Simulation summary

When B4 W1 Y1 in Pbam is calculated with derived from AMSET without the carriers' screening of phonons (r²SCAN's bands fitted to HSE06's, with spin-orbit coupling), and from the phonons' Boltzmann equation (r²SCAN), the peak p-type ZT at 900 K with the lattice thermal conductivity scaled from 300 K is 0.384. When Ag2 Ga1 In1 S4 in I-4 is calculated with derived from AMSET without the carriers' screening of phonons (r²SCAN's bands fitted to HSE06's, with spin-orbit coupling), and from the phonons' Boltzmann equation (r²SCAN), the peak p-type ZT at 900 K with the lattice thermal conductivity scaled from 300 K is 1.616. When Mg1 Te5 Zn4 in P3m1 is calculated with derived from AMSET without the carriers' screening of phonons (r²SCAN's bands fitted to HSE06's, with spin-orbit coupling), and from the phonons' Boltzmann equation (r²SCAN), the peak p-type ZT at 900 K with the lattice thermal conductivity scaled from 300 K is 0.277. We ran derived from AMSET without the carriers' screening of phonons (r²SCAN's bands fitted to HSE06's, with spin-orbit coupling), and from the phonons' Boltzmann equation (r²SCAN) on In1 Mg2 N4 P1 in Pmn2_1 and found that its peak p-type ZT at 900 K with the lattice thermal conductivity scaled from 300 K is 0.0338. When RbPSe3 in P3121 is calculated with derived from AMSET without the carriers' screening of phonons (r²SCAN's bands fitted to HSE06's, with spin-orbit coupling), and from the phonons' Boltzmann equation (r²SCAN+rVV10), the peak p-type ZT at 900 K with the lattice thermal conductivity scaled from 300 K is 0.85. We ran derived from AMSET without the carriers' screening of phonons (r²SCAN's bands fitted to HSE06's, with spin-orbit coupling), and from the phonons' Boltzmann equation (r²SCAN+rVV10) on As1 Ca1 Rb1 in P4/nmm and found that its peak p-type ZT at 900 K with the lattice thermal conductivity scaled from 300 K is 0.262. We ran derived from AMSET without the carriers' screening of phonons (r²SCAN's bands fitted to HSE06's, with spin-orbit coupling), and from the phonons' Boltzmann equation (r²SCAN) on Ag1 In1 S4 Zn2 in Pmn2_1 (temperature: 300) and found that its peak p-type ZT at 900 K with the lattice thermal conductivity scaled from 300 K is 0.562. We ran derived from AMSET without the carriers' screening of phonons (r²SCAN's bands fitted to HSE06's, with spin-orbit coupling), and from the phonons' Boltzmann equation (r²SCAN) on Cd1 Mg3 O4 in Pmn2_1 and found that its peak p-type ZT at 900 K with the lattice thermal conductivity scaled from 300 K is 0.0268. When Ag1 La1 O1 Te1 in P4/nmm is calculated with derived from AMSET without the carriers' screening of phonons (r²SCAN's bands fitted to HSE06's, with spin-orbit coupling), and from the phonons' Boltzmann equation (r²SCAN), the peak p-type ZT at 900 K with the lattice thermal conductivity scaled from 300 K is 0.57. When Ag1 Ga1 Mg2 Se4 in I-42m is calculated with derived from AMSET without the carriers' screening of phonons (r²SCAN's bands fitted to HSE06's, with spin-orbit coupling), and from the phonons' Boltzmann equation (r²SCAN+rVV10), the peak p-type ZT at 900 K with the lattice thermal conductivity scaled from 300 K is 0.59. When pseudobrookite Sc2TiO5 (temperature: 900, bands: hse06, carriers: holes, doping: 19) is calculated with derived from AMSET without the carriers' screening of phonons (r²SCAN's bands fitted to HSE06's, with spin-orbit coupling), and from the phonons' Boltzmann equation (r²SCAN+U), the peak p-type ZT at 900 K with the lattice thermal conductivity scaled from 300 K is 0.080. When Cs1 La1 Te3 Zn1 in Cmcm is calculated with derived from AMSET without the carriers' screening of phonons (r²SCAN's bands fitted to HSE06's, with spin-orbit coupling), and from the phonons' Boltzmann equation (r²SCAN+rVV10), the peak p-type ZT at 900 K with the lattice thermal conductivity scaled from 300 K is 0.64.